First-principles data

crystal  symmetry  case  method  remark  result
Ti3NiS6  R-3  +3% uniaxial strain along [1-100], other dimensions held  GFN1-xTB (tight binding)  doubtful: it relaxed to a cell whose proportions differ from the given one's by over 8%  average DOS within approximately ±0.2 eV of the Fermi level 2.210 states/eV per atom; E(ε) − E(0) 6.297 meV per atom; uniaxial stress (+ tensile, − compressive) 3.275 GPa
PtPd2NiGe4  #6  uniaxial [001] strain of +4.5%  PBEsol  -  average DOS within approximately ±0.2 eV of the Fermi level 0.328 states/eV per atom; E(ε) − E(0) 10.73 meV per atom; uniaxial stress (+ tensile, − compressive) 4.969 GPa
omega-Ti  -  uniaxial [0001] strain of +1%  r²SCAN  doubtful: the average over energy may be far from the value at the Fermi level itself, and can even change the other way  average DOS within approximately ±0.2 eV of the Fermi level 0.851 states/eV per atom
Pd7Ge  #225  under biaxial strain of +2.4% in the (001) plane  optPBE-vdW  -  average DOS within approximately ±0.2 eV of the Fermi level 1.335 states/eV per atom; E(ε) − E(0) 4.144 meV per atom; half-trace of the in-plane stress tensor (compression negative) 1.771 GPa
NiPtPdSi3  #99  at 20 GPa  PBEsol  -  average DOS within approximately ±0.2 eV of the Fermi level 0.266 states/eV per atom
Nb5Ag2  #139  +2.4% (110) biaxial strain, out-of-plane dimension fixed  PBEsol  -  average DOS within approximately ±0.2 eV of the Fermi level 0.900 states/eV per atom; E(ε) − E(0) 19.61 meV per atom; half-trace of the in-plane stress tensor (compression negative) 7.640 GPa
cubic Laves phase LaNi2  -  -  r²SCAN+rVV10  -  average DOS within approximately ±0.2 eV of the Fermi level 0.563 states/eV per atom
AgCu3Al6  #156  -  LAK  -  average DOS within approximately ±0.2 eV of the Fermi level 0.237 states/eV per atom
Au4InSb3  #65  -  SCAN  -  average DOS within approximately ±0.2 eV of the Fermi level 0.457 states/eV per atom
Pb2Se3  #167  under biaxial strain of -1% in the (0001) plane  TM  -  average DOS within approximately ±0.2 eV of the Fermi level 0.834 states/eV per atom
SrTaO3  #140  [110] axis strained by +1.5%, remaining dimensions unchanged  r²SCAN  -  average DOS within approximately ±0.2 eV of the Fermi level 0.244 states/eV per atom; E(ε) − E(0) 2.923 meV per atom; uniaxial stress (+ tensile, − compressive) 5.053 GPa
NiRu6Al  #123  same cell size and shape as NiCu6Al  HSE06  -  average DOS within approximately ±0.2 eV of the Fermi level 0.859 states/eV per atom
Rh2Cu2Zn  #166  -  r²SCAN  -  average DOS within approximately ±0.2 eV of the Fermi level 0.774 states/eV per atom
TiCrNb2C4  #12  -  PBEsol  -  average DOS within approximately ±0.2 eV of the Fermi level 0.410 states/eV per atom; spin polarisation in the vicinity of the Fermi level 15.53 %; maximum local spin moment 1.573 μ_B
Zr2HgGa  #123  same cell size and shape as Zr2HgAl  PBEsol  -  average DOS within approximately ±0.2 eV of the Fermi level 0.707 states/eV per atom; Fermi velocity averaged over the Fermi surface 4.134 10⁵ m/s
Sr2Au3AlGe4  #115  -  r²SCAN  -  average DOS within approximately ±0.2 eV of the Fermi level 0.286 states/eV per atom
In2GeO  #122  -  PBEsol  doubtful: the average over energy may be far from the value at the Fermi level itself, and can even change the other way  average DOS within approximately ±0.2 eV of the Fermi level 0.110 states/eV per atom
Ta2Mo5  #139  -  vdW-DF3-opt1  -  average DOS within approximately ±0.2 eV of the Fermi level 0.514 states/eV per atom
MoSi4C5  #160  under biaxial strain of -0.5% in the (0001) plane  r²SCAN  -  average DOS within approximately ±0.2 eV of the Fermi level 0.135 states/eV per atom; E(ε) − E(0) 1.049 meV per atom; half-trace of the in-plane stress tensor (compression negative) -2.962 GPa
BaAuCdGe2  #119  -  PBEsol  -  average DOS within approximately ±0.2 eV of the Fermi level 0.276 states/eV per atom
Zr3Pd4In2  #164  at 3 GPa  r²SCAN+SOC  -  average DOS within approximately ±0.2 eV of the Fermi level 0.492 states/eV per atom
VRh2  #139  -  r²SCAN  -  average DOS within approximately ±0.2 eV of the Fermi level 1.084 states/eV per atom; Fermi velocity averaged over the Fermi surface 4.155 10⁵ m/s; polycrystalline shear modulus in the Voigt-Reuss-Hill approximation 92.67 GPa; E_Hill 247.5 GPa; stiffness matrix element C11 422.6 GPa; stiffness matrix element C12 108.9 GPa
AuGaSTe  R3m  -  rev-vdW-DF2  -  average DOS within approximately ±0.2 eV of the Fermi level 0.273 states/eV per atom; Fermi velocity averaged over the Fermi surface 3.961 10⁵ m/s
FeNiSe  P-3m1  -  LDA (VWN)  -  average DOS within approximately ±0.2 eV of the Fermi level 0.786 states/eV per atom; spin polarisation in the vicinity of the Fermi level -15.61 %; maximum local spin moment 2.387 μ_B
CdSnBi2  #225  -  HSE06  -  average DOS within approximately ±0.2 eV of the Fermi level 0.501 states/eV per atom; Fermi velocity averaged over the Fermi surface 9.771 10⁵ m/s
Nb4MnCrB4  #83  -  OFR2  -  average DOS within approximately ±0.2 eV of the Fermi level 0.384 states/eV per atom
Sc2InSe  #166  -  vdW-DF-C09  -  average DOS within approximately ±0.2 eV of the Fermi level 0.561 states/eV per atom; Fermi velocity averaged over the Fermi surface 3.815 10⁵ m/s
Nb3WS6  #146  -  PBEsol  -  average DOS within approximately ±0.2 eV of the Fermi level 0.572 states/eV per atom
Ta2N  #162  -  v2-sregTM  -  average DOS within approximately ±0.2 eV of the Fermi level 0.340 states/eV per atom
Cu3Se2  #155  -  HSE12s  -  average DOS within approximately ±0.2 eV of the Fermi level 0.650 states/eV per atom
InGaAs2  #25  -  WC  -  average DOS within approximately ±0.2 eV of the Fermi level 0.363 states/eV per atom
Hf2CTe  #194  -  LDA  -  average DOS within approximately ±0.2 eV of the Fermi level 0.205 states/eV per atom